r²SCAN+rVV10 gives Na2TaNbO4 (space group Pmma, No. 51) a shear elastic modulus of 119 GPa and an E of 290 GPa.
DFT (r2SCAN) predicts that Ti2Cu2GeSi (space group I4mm, No. 107) has a shear elastic modulus of 89 GPa and an E of 223 GPa.
DFT (r2SCAN) predicts that Hf15Ti7RuWO48 (space group Cmm2) has a shear elastic modulus of 103 GPa and an E of 269 GPa.
DFT (r2SCAN) predicts that Ba2CdS2F2 (space group P42/nmc) has a shear elastic modulus of 27 GPa and an E of 69 GPa.
DFT (r2SCAN) predicts that lithium tungstate (space group Fd-3m, No. 227) has a shear elastic modulus of 39 GPa and an E of 99 GPa.
DFT (r2SCAN) gives TiW4 (space group I4/m) a shear elastic modulus of 112 GPa and an E of 295 GPa.
DFT (r2SCAN) predicts that In14Ge6SeS28 (space group P-1, No. 2) has a shear elastic modulus of 20 GPa and an E of 51 GPa.
DFT (r2SCAN) predicts that Co2V2O7 (space group P-1) has a shear elastic modulus of 39 GPa and an E of 101 GPa.
DFT (r2SCAN) predicts that HfBe2C2 (space group P-3m1, No. 164) has a shear elastic modulus of 216 GPa and an E of 490 GPa.
DFT (r2SCAN) predicts that BaZr2GeO (space group P4/nmm, No. 129) has a shear elastic modulus of 42 GPa and an E of 109 GPa.
r²SCAN+rVV10 predicts that Ho3Er3Ta4B20 (space group P6/mmm, No. 191) has a shear elastic modulus of 224 GPa and an E of 507 GPa.
r²SCAN+rVV10 gives Cs2Li7Sb3 (space group R3m, No. 160) a shear elastic modulus of 11 GPa and an E of 25 GPa.
DFT (r2SCAN) gives Pb3SiO5 (space group P21, No. 4) a shear elastic modulus of 29 GPa and an E of 68 GPa.
Experimentally, BN (P63/mmc) has a Young's modulus of 84 GPa (hexagonal, ceramic, hot-pressed, parallel direction). Experimentally, BN (cubic, F-43m) has a shear modulus of 405 GPa (polycrystal, 298 K). r²SCAN+rVV10 predicts that h-boron nitride has a shear elastic modulus of 100 GPa and an E of 245 GPa.
DFT (r2SCAN) gives YTa4C5 (space group I4/m, No. 87) a shear elastic modulus of 205 GPa and an E of 498 GPa.
DFT (r2SCAN) gives AlCr2VO6 (space group R3, No. 146) a shear elastic modulus of 108 GPa and an E of 281 GPa.